With PBE, we obtain for the (010) face of ordered PtGe₀.₅Si₀.₅ in Pmc2₁ (d_slab = 6.1 Å) an average nearest-neighbor distance of 2.387 Å, a height difference between the highest and lowest nuclei in the film of 4.515 Å and a shortest nearest-neighbor distance of 2.330 Å.
Calculations on Nb substituting for Ti (next to 6 Al and 8 Ti) in Ti4MoAl3 in Cm (under -3% of biaxial strain in the (100) plane (on the ordered crystal's own axes), 25% Nb) with PBEsol yield a lattice parameter a of 10.38 Å, a b of 8.850 Å, a unit-cell parameter c of 2.724 Å, an average distance from the impurity site to the 14 nearest atoms of 2.922 Å and a volumetric strain based on volume per atom of 0.375 %.
Calculations on the (100) face of γ-MoNi₃ (d_slab = 8.4 Å) with PBEsol yield an E_surf of 2.59 J/m2.
With PBE, we obtain for the (110) face of rocksalt TiN (d_slab = 10.4 Å) a near-Fermi-level density of states (DOS, window half-width ≈ 0.2 eV) of 0.456 states/eV per atom.
With r2SCAN, we obtain for ordered Sn₀.₂₅Si₁.₂₅Ge₀.₅C in P1 a near-Fermi-level density of states (DOS, window half-width ≈ 0.4 eV) of 0.075 states/eV per atom.
With PBEsol, we obtain for the (010) face of ordered Mg₀.₂₅Cd₀.₇₅S₀.₅Se₀.₅ in Cm (d_slab = 6.3 Å) an electron affinity of 3.96 eV.
Calculations on a Cl dopant on a Se site (ClSe) in MoSSe in P-6m2 (substituted fraction x = 1/8) with PET-OMat-S+D3(BJ) (machine-learned potential) yield a substitution energy of -0.10 eV.
Experiment gives Bi2Ti4O11 (monoclinic, C2/c) an optical gap of 3.24 eV (powder, UV-Vis diffuse reflectance). Calculations on Bi2Ti4O11 in C2/m with PBE0 yield a calculated largest eigenvalue gap in the neighborhood of the Fermi level of 4.239 eV and a calculated energy of the lowest unoccupied state relative to the highest occupied state of 4.239 eV.
With LDA, we obtain for a Te dopant on a Sb site (TeSb) in AlSb in P3m1 (1-in-18 doping, with +2.25% equibiaxial strain parallel to (0001)) a lattice parameter a of 4.418 Å, a unit-cell parameter c of 6.983 Å, an average distance from the impurity site to the 4 nearest atoms of 2.762 Å and a volumetric strain based on volume per atom of -0.787 %.
With PW91, we obtain for ordered La₂Hf₁.₅Ti₀.₅O₇ in R-3m an effective mass of electrons of 2.27 mₑ.
Calculations on the (010) surface of Zr2Ti2CrN5 in Immm (8.7 Å film) with PBEsol yield a net magnetization of 0.28 Bohr magnetons per atom.
Experimentally, ZnF2 (P42/mnm) has a band gap of 7.0 eV. Calculations on rutile ZnF₂ with HSE06@PBE yield a calculated largest eigenvalue gap in the neighborhood of the Fermi level of 6.092 eV and a calculated energy of the lowest unoccupied state relative to the highest occupied state of 6.092 eV.
Calculations on a sheet of VS2 in P-3m1 (2 layers) with LDA yield a near-Fermi-level density of states (DOS, window half-width ≈ 0.2 eV) of 0.690 states/eV per atom.
With SevenNet-l3i5+D3(BJ) (machine-learned potential), we obtain for ordered W₀.₅Mo₀.₅S₂ in C2/m a volume of 17.4 Å^3/atom.
With PBE, we obtain for a P dopant on a Si site (PSi) (site 4 of 4) in SnGe₇Si₄ in Cm (12.5% P-doped) a lattice parameter a of 14.98 Å, a b of 4.101 Å, a unit-cell parameter c of 9.579 Å, an average distance from the impurity site to the 4 nearest atoms of 2.450 Å and a volumetric strain based on volume per atom of 0.067 %.
Calculations on a two-dimensional (2D) nanosheet of 3R-WS₂ (1L) with r²SCAN+D3(BJ) yield an average nearest-neighbor distance of 2.407 Å, an out-of-plane distance between the outermost atoms of 3.124 Å and a lattice parameter a of 3.172 Å.
With RPBE, we obtain for a two-dimensional (2D) nanosheet of ordered WTe₀.₂₅S₁.₇₅ (remark: doubtful) an ionization energy of 5.51 eV.
Calculations on a two-dimensional (2D) nanosheet of MnSnCl₆ in R3 (2 ML) with rev-vdW-DF2 yield a net magnetization of 0.62 Bohr magnetons per atom.
Calculations on the (001) surface of ZrTiO4 in P21 (10.3 Å film) with r²SCAN+rVV10 yield an electron affinity of 1.47 eV.
With r2SCAN, we obtain for a Cs dopant on a Rb site (CsRb) in RbBi₂ in Fd-3m (substituted fraction x = 1/8) a lattice parameter a of 9.644 Å, an average distance from the impurity site to the 16 nearest atoms of 4.069 Å and a volumetric strain based on volume per atom of 0.604 %.
With PET-OMat-S (machine-learned potential), we obtain for the (110) face of ordered Hf₀.₅Ti₀.₅N in P4/mmm (d_slab = 6.5 Å) an E_surf of 1.09 J/m2.
With PBEsol, we obtain for a Pb dopant on a Ga site (PbGa) in GaBSb₂ in P3m1 (25% Pb-doped) a near-Fermi-level density of states (DOS, window half-width ≈ 0.4 eV) of 0.228 states/eV per atom.
With PBE, we obtain for Si2SnGe in P-4m2 a theoretical density of 4.136 g/cm3, an average nearest-neighbor distance of 2.497 Å, a mean separation ⟨d⟩ between tin and its 4 closest neighbors of 2.591 Å and a mean separation ⟨d⟩ between germanium and its 4 closest neighbors of 2.466 Å.
With PET-OMat-S (machine-learned potential), we obtain for the (111) face of L12 Ni₃Si (d_slab = 6.0 Å) an E_surf of 1.86 J/m2.
With PBE, we obtain for the (11-20) face of BaAgBi in P6₃/mmc (d_slab = 9.8 Å) (remark: doubtful: it includes the strain energy of another functional's geometry) an E_surf of 0.55 J/m2.
Calculations on CuGaSSe in Cc with PBEsol yield an effective mass of electrons of 0.08 mₑ.
With r2SCAN, we obtain for a neutral In monovacancy (VIn) (site 2 of 2) in In₂Al₅AsSb₆ in P1 (28-site supercell, all Δμ = 0 relative to the elemental phases) (remark: doubtful: it includes the strain energy of another functional's geometry) an E_f of 2.84 eV.
Calculations on a two-dimensional (2D) nanosheet of HfNbSe₄ with PBE yield a WF of 4.99 eV.
Calculations on W₃Au in Fm-3m with PBEsol yield a theoretical density of 19.27 g/cm3, an average nearest-neighbor distance of 2.756 Å, a lattice parameter a of 6.366 Å, a mean separation ⟨d⟩ between tungsten and its 8 closest neighbors of 2.756 Å and a mean separation ⟨d⟩ between gold and its 8 closest neighbors of 2.756 Å.
Calculations on the (11-20) face of InBP₂ in P3m1 (d_slab = 3.7 Å) with PBE yield an average nearest-neighbor distance of 2.041 Å, a height difference between the highest and lowest nuclei in the film of 2.650 Å and a shortest nearest-neighbor distance of 1.879 Å.
Calculations on a neutral Mg monovacancy (VMg) in C15 MgCu₂ (supercell of 24 atoms) with PBE yield a near-Fermi-level density of states (DOS, window half-width ≈ 0.4 eV) of 0.360 states/eV per atom.
With PBEsol, we obtain for ordered Sc₀.₆In₀.₄N in R-3m a bulk modulus B of 200 GPa.